Computed values

Crystal, Symmetry, Case, Functional, Remark, Result
CH3OH* dissociation to CH2OH* + H* at the (0001) surface of ruthenium, -, -, rev-vdW-DF2, not checked against measurements, "energy change of the surface reaction, each species adsorbed on its own -0.25 eV"
the second transition state in the aqueous oxidation of the Si-Si bond of SiH2(SiH3)-SiH3 (a cluster model of silicon) by H2O2, -, "3 further explicit waters, etchant at 1 mol/L, multistep oxidation; at this point: Si-O forms, Si-Si breaks, O-O breaks and H transfer", B3LYP-D4/C-PCM, -, interatomic distance r(Si-Si) for the bond to the departing group 2.441 Å; absolute value of the imaginary frequency 536 cm-1; Si-O distance (forming bond) 2.602 Å; entering group–reaction centre–leaving group angle 42 degrees
CuAl2, I4/mcm, off-center substitutional B at the Al site, DFT-r2SCAN, -, "ΔV_rel, 192-site supercell -4.4 Å3; d_min(defect–Al) 2.20 Å; off-center displacement of the B defect atom 1.25 Å; Bader charge on the B point-defect atom -2.04 e"
gas-phase abstraction CuI + H → Cu + HI, -, -, ωB97M-V//ωB97X-D3(BJ), -, Eckart tunnelling correction κ for the highest-energy TS at 100 °C 1; Eckart tunnelling correction κ for the highest-energy TS at 200 °C 1; Eckart tunnelling correction κ for the highest-energy TS at 300 °C 1; Eckart tunnelling correction κ for the highest-energy TS at 400 °C 1
α-quartz SiO2, P3221, "Nb on Si's site, net spin 2 μB at charge -1 and 1 μB at charge -2", HISS, from an extrapolated curve; such values missed their lab check, "E(q = -2, Req of q = -1) − E(q = -2, Req of q = -2) 3.46 eV"
dissociation of SiBr3* into SiBr2* and Br* on the Si-terminated TiSi(210) surface (lattice parameters b < c < a), -, -, RPBE//rev-vdW-DF2, not checked against measurements, "energy change of the surface reaction, each species adsorbed on its own -0.13 eV"
interstitial H in amorphous In-Ga-Zn oxide (In:Ga:Zn = 4:1:1), -, "charge -1, with H bonded to In at 1.86 Å, In at 2.16 Å, In at 2.45 Å, and 2.40 Å from the nearest O", DFT-r2SCAN, a learned potential made the glass; this method's wavenumbers just missed their lab check, highest harmonic vibrational frequency of H 1273 cm-1; q_Bader(H) -0.45 e
"orthorhombic antipolar ZrO2 (space group No. 61, Pbca) containing strontium on 3.12% of its cation sites and charge-balancing oxygen vacancies on 1.56% of its O sites", -, "epitaxially strained to the (111) plane of the polar phase at -2% biaxial strain, in its own lowest-energy orientation, single Zr31SrO63 SQS", DFT (LDA), not checked against measurements, calculated E_gap (counting any defect levels) 3.77 eV
a-InGaZnO (In:Ga:Zn = 5:1:3), -, "O atom (neighbours In at 2.00 Å (which has 5 O), In at 2.04 Å (5 O), In at 2.09 Å (6 O); 2.96 Å from the defect) at an O vacancy (charge +1; the missing O was bonded to 3 In and 1 Zn; nearest metals Zn at 1.8 Å, In at 2.2 Å, In at 2.3 Å, In at 2.5 Å and In at 3.6 Å)", HSE06 on r2SCAN geometries, not checked against measurements; a learned potential made the glass; it may ionize in a larger cell; this form is never the stable one in HSE06, isotropic hyperfine interaction constant of the ¹⁷O nucleus -39.9 MHz; smallest-magnitude principal value of the ¹⁷O hyperfine tensor -31.3 MHz; intermediate-magnitude principal value of the ¹⁷O hyperfine tensor -31.4 MHz; ¹⁷O hyperfine coupling Azz (largest-magnitude principal value) -57.0 MHz
gaseous InMe2(O2CH)⁺, -, "doublet, cation of: (formato)dimethylindium", ωB97X-D3(BJ), -, O-In-O bond angle 61 degrees
gas-phase dissociation SiMe3(NHtBu) → SiMe3 + NHtBu, -, -, ωB97M-V//ωB97X-D3(BJ), not checked against measurements, BDE(0 K) 4.45 eV
XeF2 on an a-Al2O3 surface with an OH density of 7.2 nm⁻², -, "undissociated, 0.90 molecules/nm²", r2SCAN+rVV10, "one small patch, and a learned potential made the glass; the surface is metastable, as it has a lower form; at best metastable, as a reacted form is lower in r2SCAN+rVV10", shortest F_ads–Al_surf bond distance 1.94 Å; largest-magnitude change in Xe-F bond length on adsorption (signed) 0.139 Å
a-InGaZnO (In:Ga:Zn = 2:1:2), -, "O atom (bonded to 1 In, 1 Ga and 1 Zn; 2.72 Å from the defect) at an O vacancy holding one H (charge -1; as H on metal; the missing O was bonded to 2 In and 2 Zn; nearest metals Zn at 2.0 Å, In at 2.1 Å, In at 2.3 Å, Zn at 2.4 Å and Ga at 2.7 Å)", DFT-r2SCAN, "not checked against measurements; a learned potential made the glass; it may ionize in a larger cell; metals trap two of the electrons, and in HSE06 such forms are almost never as stable as charge +1; without the cell's charged background, about 0.2 eV higher per unit of positive charge; with the core hole its sign may differ", "O 1s binding energy shift in the initial-state approximation, relative to the O mean in the pristine film 0.06 eV; initial-state O 1s core-level binding energy shift relative to the same atom in the defect-free structure 0.50 eV"
5-atom copper nucleus on the clean ZrN(100) surface, -, "most stable configuration found, no reaction with the surface", r2SCAN+rVV10, this method missed its lab check, energy gain per atom on clustering of isolated adatoms (positive if clustering is favorable) 0.78 eV; energy per atom relative to the bulk metal 0.88 eV; binding energy per atom relative to free atoms (positive = bound) 3.26 eV; reaction energy for dissociation into adsorbed fragments of 3 and 2 atoms 1.71 eV
gaseous B(NCO)3, -, name: tris(isocyanato)borane, ωB97M-V without VV10//ωB97X-D3(BJ), not checked against measurements, mean static electronic polarizability volume α′ 11.7 Å3
aqueous Ge-O scission with H3PO4 as the etching species (Ge(OH)2F-OGe(OH)3 cluster for GeO2), -, "associative pathway, 3 additional explicit waters, etchant concentration 1 mol/L", ωB97M-V/C-PCM//B3LYP-D4, this method missed its lab check, G(product complex) − G(separated reactants) at 25 °C 38.5 kJ/mol